Within r²SCAN, CaB2C2 (I4/mcm) is found to have a bulk modulus of 142 GPa.
Within r2SCAN+rVV10, demicheleite-(Br) (BiSBr) is found to have a bulk modulus of 26 GPa.